According to DFT (PBEsol), NaSnS2 (#166) (r2SCAN structure) (remark: the lattice has imaginary phonons at 295 K in one or more functionals) has an a-axis ρ₀λ figure of merit in the constant-mean-free-path approximation of 16.1 ×10⁻¹⁶ Ω m², a ρ₀λ product along c (constant mean free path approximation) of 38.7 ×10⁻¹⁶ Ω m² and a product of bulk resistivity and electron mean free path ρ0λ (constant λ, conductivity averaged over directions) of 20.0 ×10⁻¹⁶ Ω m². At the DFT (r2SCAN) level, TiP (#194) (r2SCAN structure) shows an a-axis ρ₀λ figure of merit in the constant-mean-free-path approximation of 19.7 ×10⁻¹⁶ Ω m², a ρ₀λ product along c (constant mean free path approximation) of 30.2 ×10⁻¹⁶ Ω m² and a product of bulk resistivity and electron mean free path ρ0λ (constant λ, conductivity averaged over directions) of 22.3 ×10⁻¹⁶ Ω m². According to DFT (r2SCAN), NiAs2 (Pbca) (r2SCAN structure, axes a < b < c) has an a-axis ρ₀λ figure of merit in the constant-mean-free-path approximation of 65.0 ×10⁻¹⁶ Ω m², a resistivity–mean free path product for transport along b, constant-λ approximation of 59.2 ×10⁻¹⁶ Ω m², a ρ₀λ product along c (constant mean free path approximation) of 45.3 ×10⁻¹⁶ Ω m² and a product of bulk resistivity and electron mean free path ρ0λ (constant λ, conductivity averaged over directions) of 55.2 ×10⁻¹⁶ Ω m². According to LAK, Sc3RuC4 (#12) (r2SCAN structure, axes b < c < a) has a product of bulk resistivity and electron mean free path ρ0λ (constant λ, conductivity averaged over directions) of 28.2 ×10⁻¹⁶ Ω m². At the hybrid DFT (HSE06) level, Pt2Al (Pnma) (r2SCAN structure, axes b < a < c) shows an a-axis ρ₀λ figure of merit in the constant-mean-free-path approximation of 26.2 ×10⁻¹⁶ Ω m², a resistivity–mean free path product for transport along b, constant-λ approximation of 14.6 ×10⁻¹⁶ Ω m², a ρ₀λ product along c (constant mean free path approximation) of 12.7 ×10⁻¹⁶ Ω m² and a product of bulk resistivity and electron mean free path ρ0λ (constant λ, conductivity averaged over directions) of 16.2 ×10⁻¹⁶ Ω m². At the DFT (r2SCAN) level, Nb3Sb (#223) (r2SCAN structure) shows a product of bulk resistivity and electron mean free path, ρ₀λ, for constant mean free path of 31.5 ×10⁻¹⁶ Ω m². At the LAK level, Y3PbC (#221) (r2SCAN structure) shows a product of bulk resistivity and electron mean free path, ρ₀λ, for constant mean free path of 21.7 ×10⁻¹⁶ Ω m². According to DFT (PBEsol), NaTl-type LiIn (r2SCAN structure) (remark: the lattice has imaginary phonons at 295 K in one or more functionals) has a product of bulk resistivity and electron mean free path, ρ₀λ, for constant mean free path of 32.5 ×10⁻¹⁶ Ω m². At the r²SCAN + spin-orbit coupling level, Hf2PdH2 (#139) (r2SCAN structure) shows an a-axis ρ₀λ figure of merit in the constant-mean-free-path approximation of 8.92 ×10⁻¹⁶ Ω m², a ρ₀λ product along c (constant mean free path approximation) of 8.72 ×10⁻¹⁶ Ω m² and a product of bulk resistivity and electron mean free path ρ0λ (constant λ, conductivity averaged over directions) of 8.85 ×10⁻¹⁶ Ω m². At the r²SCAN + spin-orbit coupling level, β-NbPd3 (#59) (r2SCAN structure, axes c < a < b) shows an a-axis ρ₀λ figure of merit in the constant-mean-free-path approximation of 9.82 ×10⁻¹⁶ Ω m², a resistivity–mean free path product for transport along b, constant-λ approximation of 61.2 ×10⁻¹⁶ Ω m², a ρ₀λ product along c (constant mean free path approximation) of 33.3 ×10⁻¹⁶ Ω m² and a product of bulk resistivity and electron mean free path ρ0λ (constant λ, conductivity averaged over directions) of 20.3 ×10⁻¹⁶ Ω m². At the LAK level, NbS (#187) (remark: not checked against measurements) shows an a-axis ρ₀λ figure of merit in the constant-mean-free-path approximation of 9.60 ×10⁻¹⁶ Ω m², a ρ₀λ product along c (constant mean free path approximation) of 6.34 ×10⁻¹⁶ Ω m² and a direction-averaged ρ₀λ product (constant mean free path approximation) of 8.20 ×10⁻¹⁶ Ω m². At the hybrid DFT (HSE06) level, MgCu4In (#216) (r2SCAN structure) shows a product of bulk resistivity and electron mean free path, ρ₀λ, for constant mean free path of 7.94 ×10⁻¹⁶ Ω m².